Computed values

| crystal | case | theory | remark | result |
|---|---|---|---|---|
| pristine GaP(110) | reaction H2O(g) → OH* + H* (dissociative adsorption; OH goes to the Ga atom and H to the P atom) at two bonded surface atoms (bare Ga and bare P), lateral cell size 1.25 nm² | r2SCAN+rVV10 | its k-points omit Γ, so the gap may be too wide | vacuum-aligned highest occupied eigenvalue of the initial slab -5.79 eV; energy of the slab's lowest unoccupied state relative to the vacuum level before reaction -3.92 eV |
| H-Ge(111) surface with each top Ge atom singly terminated | etch step (*Ge)GeHF2 + HCl(g) → *GeH + GeHClF2(g) (HCl breaking the last Ge-Ge back bond), 1.25 nm² slab model | r2SCAN+rVV10 | its k-points omit Γ, so the gap may be too wide | pre-reaction highest occupied energy level of the slab with respect to vacuum -5.08 eV; slab LUMO energy vs. vacuum before the reaction step -3.60 eV; highest occupied energy level of the slab relative to vacuum after the reaction step and removal of any gaseous product -4.69 eV |
| OH-covered a-InGaZnO4 with 6.9 OH sites per nm² | reaction O-H* + W(NtBu)2(NMe2)2 → O-W(NtBu)2(NMe2)* + HNMe2 (first ligand exchange), lateral cell size 1.16 nm² | r2SCAN+rVV10 | one patch of a glass that a learned potential made | vacuum-aligned highest occupied eigenvalue of the initial slab -5.86 eV; energy of the slab's lowest unoccupied state relative to the vacuum level before reaction -4.00 eV; highest occupied level of the slab relative to the vacuum level after the reaction and removal of any gaseous product -5.30 eV; E_LUMO − E_vac of the slab after reaction, with any gaseous byproduct removed -3.69 eV |
| a-Si3N4 (NH2 areal density = 4.3 nm⁻², NH areal density = 4.3 nm⁻²) | etch step (*N)2(*NH)Si(NH2) + HCl(g) → (*N)(*NH)SiCl(NH2) + *NH (HCl breaking the Si-N back bond (to *N)), scission of the 1.85 Å bond at the Si with starting Si-N bonds of 1.71, 1.71, 1.81 and 1.85 Å, in-plane cell area 1.16 nm² | r2SCAN+rVV10 | its edge-sharing tetrahedra may be unusually reactive; one patch of a glass that a learned potential made; one site of one small amorphous model; the surface is metastable, as it has a lower form | highest occupied energy level of the slab relative to vacuum after the reaction step and removal of any gaseous product -4.97 eV; vacuum-referenced energy of the slab's lowest unoccupied state after reaction and desorption of any volatile product -0.98 eV; change in perpendicular dipole moment per cell from the starting surface to the end of the step (positive towards the vacuum, any evolved gas removed) -0.26 e Å |
| bixbyite In2O3(111) after fluorination to 3.4 bridging F atoms per nm² | etch step *InF + HF(g) → *InF-F + H (on 1 O) (HF splitting its H-F bond), at a site with one In that starts bonded to O at 2.15, O at 2.16, O at 2.20, O at 2.25, O at 2.27 and F at 2.28 Å, 1.78 nm² cell | r2SCAN+rVV10 | - | pre-reaction highest occupied energy level of the slab with respect to vacuum -7.26 eV; slab LUMO energy vs. vacuum before the reaction step -5.52 eV; change in surface-normal dipole per cell with products adsorbed vs. the pre-reaction surface (outward positive) -0.19 e Å |
| clean monoclinic HfO2 (-111) surface | reaction SiH3* → SiH2* + H* (further dissociation; following SiH3(NiPr2) → SiH3* + NiPr2*; the grafted Si is bonded to one O of the surface), lateral cell size 1.31 nm² | r2SCAN+rVV10 | - | vacuum-aligned highest occupied eigenvalue of the initial slab -4.69 eV; energy of the slab's lowest unoccupied state relative to the vacuum level before reaction -1.98 eV; outward dipole moment of the cell at the transition state relative to the unreacted surface -0.08 e Å |
| H-Si(111) surface with each top Si atom singly terminated | etch step (*Si)3Si(OH) + H2O2(g) → (*Si)2Si(OH)2 + *Si(OH) (H2O2 breaking the Si-Si back bond), 1.15 nm² slab model | r2SCAN+rVV10 | its k-points omit Γ, so the gap may be too wide | pre-reaction highest occupied energy level of the slab with respect to vacuum -4.98 eV; slab LUMO energy vs. vacuum before the reaction step -3.56 eV; highest occupied energy level of the slab relative to vacuum after the reaction step and removal of any gaseous product -5.14 eV; vacuum-referenced energy of the slab's lowest unoccupied state after reaction and desorption of any volatile product -3.61 eV |
| amorphous SiO2 with 1.4 free OH per nm² | etch step (*O)2SiF2 + HF(g) + HF(g) → (*O)SiF3 + *OH + HF(g) (HF breaking the Si-O back bond, with a second HF as the proton's relay; once the site has reacted with 1 HF), at the Si that starts bonded to F at 1.58, F at 1.58, O at 1.59 and O at 1.61 Å, whose 1.59 Å bond breaks, 1.45 nm² cell | r2SCAN+rVV10 | one patch of a glass that a learned potential made; one site of one small amorphous model; other bonds change too; the product has a lower form; the surface is metastable, as it has a lower form | highest occupied energy level of the slab relative to vacuum after the reaction step and removal of any gaseous product -7.61 eV; vacuum-referenced energy of the slab's lowest unoccupied state after reaction and desorption of any volatile product -1.96 eV; change in perpendicular dipole moment per cell from the starting surface to the end of the step (positive towards the vacuum, any evolved gas removed) 0.05 e Å |
| hydroxylated α-Al2O3(0001), with 15.3 bridging OH per nm² | reaction O-H* + (O)2Ta(NtBu)(NEt2)* → (O)3Ta(NtBu)* + HNEt2 (later ligand exchange; following O-H* + Ta(NtBu)(NEt2)3 → O-Ta(NtBu)(NEt2)2* + HNEt2 and then O-H* + O-Ta(NtBu)(NEt2)2* → (O)2Ta(NtBu)(NEt2)* + HNEt2; the grafted Ta is bonded to two O and one OH of the surface), 1.37 nm² cell | r2SCAN+rVV10 | - | highest occupied level of the slab relative to the vacuum level after the reaction and removal of any gaseous product -5.08 eV; E_LUMO − E_vac of the slab after reaction, with any gaseous byproduct removed -1.10 eV; net change over the step in the simulation cell's out-of-plane dipole (positive outwards, initial surface to final surface, any gas-phase product removed) -0.33 e Å |
| H/Si0.5Ge0.5(100)-(2×1) at a coverage of one H on each dimer atom | etch step (*Si)SiH3 → *SiH + SiH2(g) (SiH2 leaving; once the site has reacted with 2 H2), the Si whose bonds of 1.48 Å and 2.35 Å are severed, initially bonded to H (1.48, 1.49, 1.49 Å) and Si (2.35 Å), simulation cell of 1.22 nm² | r2SCAN+rVV10 | its k-points omit Γ, so the gap may be too wide; one random arrangement of the alloy | pre-reaction highest occupied energy level of the slab with respect to vacuum -5.10 eV; slab LUMO energy vs. vacuum before the reaction step -3.30 eV |
| pristine GaP(110) | reaction As (adatom) + P (top layer) → As (top layer) + P (adatom) (incorporation of an adatom), lateral cell size 1.25 nm² | r2SCAN+rVV10 | its k-points omit Γ, so the gap may be too wide | highest occupied level of the slab (with As as an adatom, relative to vacuum) -5.61 eV; lowest unoccupied level of the slab (with As as an adatom, relative to vacuum) -4.63 eV; highest occupied level of the slab (with As in the top layer, and the P atom that it displaced as an adatom nearby, relative to vacuum) -5.66 eV; lowest unoccupied level of the slab (with As in the top layer, and the P atom that it displaced as an adatom nearby, relative to vacuum) -4.75 eV |
| a-Si2N2O with coverages of 1.7 nm⁻² for NH2, 3.4 nm⁻² for OH and 3.4 nm⁻² for NH | etch step (*O)Si(OH)3 + H2O(g) + H2O(g) → *OH + H2O(g) + Si(OH)4(g) (H2O breaking the last Si-O back bond, with a second H2O as the proton's relay; once the site has reacted with 2 H2O), scission of the 1.68 Å bond at the Si with starting Si-O bonds of 1.62, 1.63, 1.63 and 1.68 Å, in-plane cell area 1.18 nm² | r2SCAN+rVV10 | one patch of a glass that a learned potential made; one site of one small amorphous model; the surface is metastable, as it has a lower form | pre-reaction highest occupied energy level of the slab with respect to vacuum -5.47 eV; slab LUMO energy vs. vacuum before the reaction step -1.11 eV |
| otherwise bare AlN(11-20) surface | reaction H2O(g) + Cl* → OH* + HCl(g) (exchange with a surface group; the molecule's H atom bonds to the surface group's Cl atom, and the rest of the molecule stays on the surface) at a surface Al atom, H* on a neighboring N, 1.07 nm² periodic cell | r2SCAN+rVV10 | its k-points omit Γ, so the gap may be too wide | vacuum-aligned highest occupied eigenvalue of the initial slab -6.22 eV; energy of the slab's lowest unoccupied state relative to the vacuum level before reaction -2.64 eV; highest occupied level of the slab relative to the vacuum level after the reaction and removal of any gaseous product -6.07 eV; E_LUMO − E_vac of the slab after reaction, with any gaseous byproduct removed -2.49 eV |
| H-covered diamond(111) | neutral N atom on C's site, lateral cell size 0.88 nm² | r2SCAN+rVV10 | a carrier lies partly on the slab's underside; its k-points omit Γ, so the gap may be too wide | highest occupied level of the slab (with N in the top atomic layer, without that site's H, relative to vacuum) -3.91 eV; lowest unoccupied level of the slab (with N in the top atomic layer, without that site's H, relative to vacuum) -0.72 eV |
| GaSb(110) (clean surface) | etch step NF3(g) → F (on 1 Ga) + NF2 (on 1 Sb) (NF3 breaking its N-F bond), 1.58 nm² slab model | r2SCAN+rVV10 | its k-points omit Γ, so the gap may be too wide | pre-reaction highest occupied energy level of the slab with respect to vacuum -5.12 eV; slab LUMO energy vs. vacuum before the reaction step -3.79 eV |
| (001)-oriented silicon with a chemisorbed hydrogen adlayer (2×1 reconstruction) | neutral Al atom on Si's site, lateral cell size 2.36 nm² | r2SCAN+rVV10 | its k-points omit Γ, so the gap may be too wide | slab HOMO w.r.t. the vacuum level, Al in the top atomic plane -5.23 eV; E_LUMO of the slab with Al in the outermost atomic layer, referenced to the vacuum level -5.11 eV |